RuAsSe (Pc, #7) by r2SCAN+rVV10 -> volume 18 Å³ per atom
Mg4ThS6 (Cmcm) by DFT (r2SCAN) -> magnetic moment 0.0 μB per atom
CoSbSe(010) slab (Pca21, #29), spin polarization neglected by DFT (r2SCAN) -> surface energy 0.7 J/m²
VReS4 (Pmma, #51) by r2SCAN+rVV10 -> volume 17 Å³ per atom
Sc2CO (R-3m) by r2SCAN+rVV10 -> density 4.12 g/cm³, energy above competing phases 22 meV/atom, cohesive energy 6.92 eV/atom, states at Fermi level 0.03 per eV per atom
Cs6TaVTe8 (Pmn21), temperature: 300 by r2SCAN+rVV10 -> lattice thermal conductivity in its best direction at 300 K by the Boltzmann equation in r2SCAN 0.19 W/(m K), mean lattice thermal conductivity with one isotope of each element at 300 K by the Boltzmann equation in r2SCAN 0.18 W/(m K), share of the heat-carrying phonons' scattering that is by four-phonon collisions at 300 K by the Boltzmann equation in r2SCAN 23.2 %, free path beyond which half of the heat is carried at 300 K by the Boltzmann equation in r2SCAN 3.3 nm, lattice thermal conductivity along a at 300 K by the Boltzmann equation in r2SCAN 0.19 W/(m K), lattice thermal conductivity along b at 300 K by the Boltzmann equation in r2SCAN 0.16 W/(m K)
AcInBiSb (P21/m, #11), spin-orbit: if heavy by the Boltzmann equation for a metal (on r2SCAN's electron-phonon coupling, with PBEsol's spin-orbit correction) -> phonon-limited resistivity at 300 K in r2SCAN, with any correction for spin-orbit coupling 59.70 μΩ cm, phonon-limited resistivity at 300 K along the best direction in r2SCAN, with any correction for spin-orbit coupling 38.41 μΩ cm, ratio of the highest to the lowest resistivity by direction in r2SCAN, with any correction for spin-orbit coupling 13.11, mean free path of electrons at 300 K in r2SCAN, with any correction for spin-orbit coupling 6.5 nm, Drude lifetime of the electrons at 300 K in r2SCAN, with any correction for spin-orbit coupling 8.3 fs, resistivity at 300 K of a square wire 8 nm wide in r2SCAN, with any correction for spin-orbit coupling 75.4 μΩ cm
2H-LiNbS2 by r2SCAN+rVV10 -> highest vibration at Γ, without the longitudinal shift 443 cm⁻¹, frequency of the strongest infrared line 306 cm⁻¹, share of the strongest infrared line in the strength of all 50 %, strength of the strongest infrared line 612 km/mol per formula unit, strength per volume of all the infrared lines 19.41 km/mol per Å³
Ca3Al2Si2Te2 (R-3m, #166), temperature: 300 by DFT (r2SCAN) (remark: without scattering by electrons) -> lattice thermal conductivity in its best direction at 300 K by the Boltzmann equation in r2SCAN 6.12 W/(m K), mean lattice thermal conductivity with one isotope of each element at 300 K by the Boltzmann equation in r2SCAN 5.31 W/(m K), lattice thermal conductivity along a at 300 K by the Boltzmann equation in r2SCAN 6.12 W/(m K), lattice thermal conductivity along b at 300 K by the Boltzmann equation in r2SCAN 6.12 W/(m K), lattice thermal conductivity along c at 300 K by the Boltzmann equation in r2SCAN 3.26 W/(m K)
Cu2InBSe4 (I-4), (102) surface by DFT (r2SCAN) -> surface energy 0.4 J/m²
zirconium(II) bromide (ZrBr2) (R-3m, #166), temperature: 300 by r2SCAN+rVV10 -> lattice thermal conductivity along c at 300 K by the Boltzmann equation in r2SCAN 1.27 W/(m K)
ErSiS (P3m1, #156) by DFT (r2SCAN) -> formation energy -1.4 eV per atom
arsenic(V) chloride (AsCl5) (Pmmn, #59) by rev-vdW-DF2 -> formation energy -0.6 eV per atom
RbCrVO3F3 (Pnma, #62) by r2SCAN+U -> formation energy -2.7 eV per atom
Au3MoTe3 (Pm, #6) by DFT-PBEsol -> formation energy 0.0 eV per atom
AlBP2 (I-42d, #122) by DD-r2SCANH -> calculated band gap 1.7 eV
ZnBeO2(102) slab (I-42d, #122) by DFT (r2SCAN) -> surface energy 1.3 J/m²
Nb2VB6 (R-3m, #166) by DFT (r2SCAN) -> bulk modulus 272 GPa
Tl4BaSe7 (P4/mbm, #127) by r2SCAN+rVV10 -> calculated Kane energy of the transition across the least direct gap 0.00 eV
zirconium(IV) molybdate (ZrMo2O8) (P-3m1, #164) by DD-r2SCANH with spin-orbit coupling -> calculated band gap 5.9 eV
OsGaP (Aea2, #41) by DFT (r2SCAN) -> bulk modulus 184 GPa
AuVO3(010) slab (Fmmm, #69) by DFT (r2SCAN) -> ionization energy 5.7 eV
pseudobrookite-type magnesium dititanate, wavelength: 193 by hybrid DFT (HSE06) -> refractive index at 193 nm on HSE06's bands 2.29, birefringence at 193 nm on HSE06's bands 0.106
samarium disulfide (SmS2) (C2/m, #12) by r2SCAN, harmonic -> lowest optical phonon at Γ (negative if imaginary) by r2SCAN 69 cm⁻¹, highest phonon at Γ without the LO shift by r2SCAN 511 cm⁻¹, lowest phonon among the waves that double the cell (negative if imaginary) by r2SCAN 49 cm⁻¹, most imaginary phonon (negative, or 0 if there is none) by r2SCAN 0 cm⁻¹, top of the phonon spectrum by r2SCAN 511 cm⁻¹, mean phonon frequency by r2SCAN 197 cm⁻¹